r²SCAN run on dimanganese phosphide in P4/nmm finished: maximum atomic magnetic moment μ_max = 3.45 μ_B, saturation magnetisation μ_0M_s = 0.00 T, modulus of the electron spin polarization P(E_F) = 0.0 %, energy of the lowest non-ferromagnetic order relative to the ferromagnetic state = -91.1 meV per magnetic atom [measured: Mn2P (hexagonal, P-62m): ordered moment = 0.02 μB (for Mn, 4.2 K, Mn I site)]
GGA-PBE run on Gd2NiCu3 in Pmc21 finished: maximum atomic magnetic moment μ_max = 7.00 μ_B, saturation magnetisation μ_0M_s = 1.56 T, modulus of the electron spin polarization P(E_F) = 6 %, energy of the lowest non-ferromagnetic order relative to the ferromagnetic state = 7 meV per magnetic atom
r²SCAN run on SrCoIr in Imma finished: maximum atomic magnetic moment μ_max = 1.86 μ_B, saturation magnetisation μ_0M_s = 0.00 T, modulus of the electron spin polarization P(E_F) = 0.0 %, energy of the lowest non-ferromagnetic order relative to the ferromagnetic state = -23 meV per magnetic atom
r²SCAN run on Mn3Fe4Pd8Al9 in P4/mmm finished: maximum atomic magnetic moment μ_max = 4.19 μ_B, saturation magnetisation μ_0M_s = 0.17 T, modulus of the electron spin polarization P(E_F) = 9 %, energy of the lowest non-ferromagnetic order relative to the ferromagnetic state = -89 meV per magnetic atom
r²SCAN run on brannerite-type MnV2O6 in C2/m (remark: the magnetic order is undecided) finished: maximum atomic magnetic moment μ_max = 3.95 μ_B, saturation magnetisation μ_0M_s = 0.00 T, energy of the lowest non-ferromagnetic order relative to the ferromagnetic state = -1 meV per magnetic atom
GGA-PBE run on U2Ir2Ge3Sb in Immm finished: maximum atomic magnetic moment μ_max = 2.39 μ_B, saturation magnetisation μ_0M_s = 0.13 T, modulus of the electron spin polarization P(E_F) = 45 %, energy of the lowest non-ferromagnetic order relative to the ferromagnetic state = -12 meV per magnetic atom
r²SCAN run on Y2NiGe2 in C2/m (remark: the magnetic order is undecided) finished: maximum atomic magnetic moment μ_max = 0.17 μ_B, saturation magnetisation μ_0M_s = 0.07 T, modulus of the electron spin polarization P(E_F) = 44 %
r2SCAN+U run on sarcopside iron(II) orthophosphate (remark: the magnetic order is undecided) finished: maximum atomic magnetic moment μ_max = 3.49 μ_B, saturation magnetisation μ_0M_s = 0.31 T, energy of the lowest non-ferromagnetic order relative to the ferromagnetic state = -9 meV per magnetic atom
r²SCAN run on Sr3Cr2W2O12 in P-4m2 finished: maximum atomic magnetic moment μ_max = 2.28 μ_B, saturation magnetisation μ_0M_s = 0.00 T, energy of the lowest non-ferromagnetic order relative to the ferromagnetic state = -53 meV per magnetic atom
r2SCAN+U run on Na5Mn3O8 in C2 (remark: the magnetic order is undecided) finished: maximum atomic magnetic moment μ_max = 3.10 μ_B, saturation magnetisation μ_0M_s = 0.00 T, energy of the lowest non-ferromagnetic order relative to the ferromagnetic state = -1 meV per magnetic atom
r²SCAN run on K2AgCuF6 in P4/mbm finished: maximum atomic magnetic moment μ_max = 0.72 μ_B, saturation magnetisation μ_0M_s = 0.00 T, energy of the lowest non-ferromagnetic order relative to the ferromagnetic state = -18 meV per magnetic atom
r2SCAN+U run on AgMnF3 in R-3c finished: maximum atomic magnetic moment μ_max = 4.25 μ_B, saturation magnetisation μ_0M_s = 0.00 T, energy of the lowest non-ferromagnetic order relative to the ferromagnetic state = -25 meV per magnetic atom
r2SCAN+rVV10 run on TaMoO4 in P2/c finished: maximum atomic magnetic moment μ_max = 1.50 μ_B, saturation magnetisation μ_0M_s = 0.00 T
r²SCAN run on LiEuMgF5 in Amm2 (remark: the magnetic order is undecided) finished: maximum atomic magnetic moment μ_max = 6.79 μ_B, saturation magnetisation μ_0M_s = 0.89 T, energy of the lowest non-ferromagnetic order relative to the ferromagnetic state = 0.0 meV per magnetic atom
r²SCAN run on LuCo2 in P63/mmc finished: maximum atomic magnetic moment μ_max = 1.68 μ_B, saturation magnetisation μ_0M_s = 0.68 T, modulus of the electron spin polarization P(E_F) = 44 %, energy of the lowest non-ferromagnetic order relative to the ferromagnetic state = 59 meV per magnetic atom
r²SCAN run on VPt6Be in Fm-3m finished: maximum atomic magnetic moment μ_max = 1.27 μ_B, saturation magnetisation μ_0M_s = 0.07 T, modulus of the electron spin polarization P(E_F) = 28 %, energy of the lowest non-ferromagnetic order relative to the ferromagnetic state = 52 meV per magnetic atom